Computed values

* zinc-blende ZnS (F-43m), Cu migration by the vacancy mechanism, path: the lowest for long-range travel, on Zn's site, paired with a vacancy of Zn, charge -2: r2SCAN meta-GGA (remark: a rival form or path lies close; a doubtful electronic state; it may have changed its form; not checked against measurements) migration energy at -2% biaxial strain in the (001) plane for the most favorable orientation 1.071 eV